DFT results

PBE0-D3(BJ) predicts that gaseous ZnMe(SMe) has a dipole moment of the molecule, μ of 1.77 D, an energy of the highest occupied molecular orbital of -6.53 eV, a computed HOMO/LUMO gap, ΔE<sub>H</sub>-L of 5.85 eV, a zero-point vibrational energy of 195.1 kJ mol⁻¹, a S⦵(298 K) of 359 J/(mol K) and a harmonic vibrational frequency of the most intense IR band of 695 cm⁻¹.
ωB97M-V without VV10//ωB97X-D3(BJ) predicts that gaseous GaMe(NMe2) (name: (dimethylamido)(methyl)gallium) has a permanent dipole moment (PDM) of 0.41 D.
scalar-relativistic r²SCAN predicts that an isolated neutral Be–Tc atom pair (sign convention: + for a positive Tc end, state: lowest found) has a dipole moment at R = 1.4 Å of 1.91 D, a dipole moment at R = 1.5 Å of 1.71 D, a dipole moment at R = 1.6 Å of 1.50 D, a dipole moment at R = 1.8 Å of 1.17 D and a dipole moment at R = 2 Å of 0.93 D.
scalar-relativistic r²SCAN gives an isolated pair of neutral Si and Lu atoms (lowest electronic state found, positive if the Lu end is positive) a dipole moment at R = 0.25 Å of 0.75 D, a dipole moment at R = 0.3 Å of -0.89 D, a dipole moment at R = 0.35 Å of 1.81 D, a dipole moment at R = 0.4 Å of 1.27 D, a dipole moment at R = 0.45 Å of 0.10 D and a dipole moment at R = 0.5 Å of -0.45 D.
rev-vdW-DF2 gives gaseous ZnC10H22N4, the monomer of Zn2(C5H11N2)4 (C5H11N2 has SMILES C=C(C)[N-]N(C)C) (from the crystal with space group P21, 2 formula units per primitive cell) a magnitude of the molecular dipole of 1.41 D.
ωB97M-V without VV10//ωB97X-D3(BJ) predicts that gaseous Hf(SiH3)4 (name: tetrakis(silyl)hafnium) has a permanent dipole moment (PDM) of 0.00 D.
scalar-relativistic r²SCAN predicts that an isolated neutral Na–Y atom pair (sign convention: + for a positive Y end, state: lowest found) has a dipole moment at R = 0.5 Å of 3.02 D, a dipole moment at R = 0.6 Å of 2.02 D, a dipole moment at R = 0.7 Å of 2.27 D, a dipole moment at R = 0.8 Å of 2.40 D, a dipole moment at R = 0.9 Å of 2.15 D and a dipole moment at R = 1 Å of 1.63 D.
scalar-relativistic r²SCAN gives an isolated neutral Mg–Y atom pair (sign convention: + for a positive Y end, state: lowest found) a dipole moment at R = 3 Å of 0.12 D.
ωB97M-V without VV10//ωB97X-D3(BJ) predicts that gaseous ZnEt(NMe2) (name: (dimethylamido)(ethyl)zinc) has a permanent dipole moment (PDM) of 0.49 D.
scalar-relativistic r²SCAN gives an isolated neutral Cd–Sn atom pair (sign convention: + for a positive Sn end, state: lowest found) a dipole moment at R = 1.4 Å of 0.07 D, a dipole moment at R = 1.5 Å of -0.24 D, a dipole moment at R = 1.6 Å of -0.52 D, a dipole moment at R = 1.8 Å of -0.98 D, a dipole moment at R = 2 Å of -1.35 D and a dipole moment at R = 2.2 Å of -1.64 D.
ωB97M-V without VV10//ωB97X-D3(BJ) predicts that gaseous Te(SiMe3)F (name: fluoro(trimethylsilyl)tellurium) has a permanent dipole moment (PDM) of 3.31 D.
scalar-relativistic r²SCAN gives an isolated neutral H–Br atom pair (sign convention: + for a positive Br end, state: lowest found) a dipole moment at R = 0.6 Å of -0.69 D, a dipole moment at R = 0.7 Å of -0.71 D, a dipole moment at R = 0.8 Å of -0.70 D, a dipole moment at R = 0.9 Å of -0.68 D, a dipole moment at R = 1 Å of -0.68 D and a dipole moment at R = 1.1 Å of -0.70 D.
scalar-relativistic r²SCAN gives an isolated neutral Si–Ga atom pair (sign convention: + for a positive Ga end, state: lowest found) a dipole moment at R = 0.2 Å of -0.15 D, a dipole moment at R = 0.25 Å of -0.32 D, a dipole moment at R = 0.3 Å of 0.85 D, a dipole moment at R = 0.35 Å of -2.10 D, a dipole moment at R = 0.4 Å of -0.22 D and a dipole moment at R = 0.45 Å of -0.03 D.
scalar-relativistic r²SCAN predicts that an isolated neutral Sr–Tc atom pair (sign convention: + for a positive Tc end, state: lowest found) has a dipole moment at R = 0.3 Å of -2.12 D, a dipole moment at R = 0.35 Å of 2.89 D, a dipole moment at R = 0.4 Å of 4.55 D, a dipole moment at R = 0.45 Å of 0.97 D, a dipole moment at R = 0.5 Å of 0.94 D and a dipole moment at R = 0.6 Å of 0.52 D.
scalar-relativistic r²SCAN predicts that an isolated neutral Na–Sc atom pair (sign convention: + for a positive Sc end, state: lowest found) has a dipole moment at R = 0.125 Å of -1.28 D, a dipole moment at R = 0.15 Å of -1.44 D, a dipole moment at R = 0.2 Å of -0.77 D, a dipole moment at R = 0.25 Å of 2.74 D, a dipole moment at R = 0.3 Å of 2.84 D and a dipole moment at R = 0.35 Å of 2.92 D.
ωB97X-D3(BJ) gives gaseous Ni(SiH2Cl)Cl(CO)3 (remark: a species has a lower, rearranged form) an electric dipole magnitude of 3.65 D.
rev-vdW-DF2 predicts that gaseous Nb(C7H7)(C5H4Me) (C7H7 has SMILES C1=CC=C[CH-]C=C1) (from the crystal with space group P21/c, 4 formula units per primitive cell, hypothetical packing copied from the Ta analogue) has a magnitude of the molecular dipole of 1.82 D and an average Nb–C bond length of 2.351 Å.
rev-vdW-DF2 predicts that gaseous Rh(C15H27Si)(C6H10) (C15H27Si has SMILES Cc1c(C)c([Si](C)(C)C(C)(C)C)[c-](C)c1C, C6H10 has SMILES C=C(C)C(=C)C) (from the crystal with space group P-1, 2 formula units per primitive cell) has a magnitude of the molecular dipole of 2.03 D and an average Rh–C bond length of 2.180 Å.
scalar-relativistic r²SCAN gives an isolated pair of neutral Mn and Zn atoms (lowest electronic state found, positive if the Zn end is positive) a dipole moment at R = 1.2 Å of -3.70 D, a dipole moment at R = 1.3 Å of -3.13 D, a dipole moment at R = 1.4 Å of -3.14 D, a dipole moment at R = 1.5 Å of -3.04 D, a dipole moment at R = 1.6 Å of -0.59 D and a dipole moment at R = 1.8 Å of -0.68 D.
scalar-relativistic r²SCAN gives an isolated neutral Mg–Ar atom pair (sign convention: + for a positive Ar end, state: lowest found) a dipole moment at R = 1.5 Å of 4.56 D, a dipole moment at R = 1.6 Å of 4.64 D, a dipole moment at R = 1.8 Å of 4.58 D, a dipole moment at R = 2 Å of 4.24 D, a dipole moment at R = 2.2 Å of 3.70 D and a dipole moment at R = 2.4 Å of 3.05 D.
scalar-relativistic r²SCAN gives an isolated pair of neutral Zn and Ta atoms (lowest electronic state found, positive if the Ta end is positive) a dipole moment at R = 0.35 Å of 0.13 D, a dipole moment at R = 0.4 Å of 1.79 D, a dipole moment at R = 0.45 Å of 2.08 D, a dipole moment at R = 0.5 Å of 2.34 D, a dipole moment at R = 0.6 Å of 3.79 D and a dipole moment at R = 0.7 Å of 4.00 D.
PBE0-D3(BJ) gives gaseous InMe3(C2H4) a dipole moment of the molecule, μ of 1.63 D, an energy of the highest occupied molecular orbital of -6.77 eV, a computed HOMO/LUMO gap, ΔE<sub>H</sub>-L of 5.95 eV, a zero-point vibrational energy of 416.1 kJ mol⁻¹, a S⦵(298 K) of 475 J/(mol K) and a harmonic vibrational frequency of the most intense IR band of 1007 cm⁻¹.
scalar-relativistic r²SCAN gives an isolated pair of neutral Rb and Sr atoms (lowest electronic state found, positive if the Sr end is positive) a dipole moment at R = 1.3 Å of -0.13 D, a dipole moment at R = 1.4 Å of 0.07 D, a dipole moment at R = 1.5 Å of 0.14 D, a dipole moment at R = 1.6 Å of 0.11 D, a dipole moment at R = 1.8 Å of -0.23 D and a dipole moment at R = 2 Å of -2.01 D.
ωB97M-V without VV10//ωB97X-D3(BJ) predicts that gaseous SnH2(PH3) (name: dihydrido(phosphine)tin) has a permanent dipole moment (PDM) of 3.41 D.